Calculated properties

When Hdmap adsorbed on Al-terminated NiAl(100) (Hdmap: 1-dimethylamino-2-propanol) is calculated with RPBE//rev-vdW-DF2 (remark: the same calculation in rev-vdW-DF2 missed its lab check), the adsorption energy (negative if bound) is -0.33 eV and the formation energy (against CH4(g), H2O(g), NH3(g) and H2(g)) is 5.30 eV.

We ran DFT-HSE06 on the hafnium-zinc pair (Hf<sub>In</sub>–Zn<sub>Ga</sub>) in IGZO (InGaZnO<sub>4</sub>) (P2/m) (Ga and Zn ordered in rows, charge +1, spin 1/2, on the In site with 6 O at a mean 2.19 Å, about Cs symmetry, nucleus: Zn with 5 O at 1.96 to 2.20 Å, 2.05 Å from the atom with the most spin, mean of 2 alike) (remark: the isotropic part lacks core polarization) and found that its isotropic ⁶⁷Zn hyperfine coupling a is -11.6 MHz and its axial ⁶⁷Zn hyperfine coupling b (A∥ = a + 2b) is -0.53 MHz.